DFT results

clean (100) surface of TiN, reaction MoO2Cl2 → MoO2Cl* + Cl* at a full inhibitor layer of benzaldehyde (bound by benzaldehyde → benzaldehyde*; 2.2 per nm²), lateral cell area 1.78 nm², under 10 Pa of gas
functional: transition-state theory on optB88-vdW//r2SCAN+rVV10
remark: not checked against measurements; from a constrained structure, not a true saddle; the inhibitors move aside, over an unknown barrier; with estimated vibrations
log10 of the reactive sticking coefficient at 400 °C: 0.0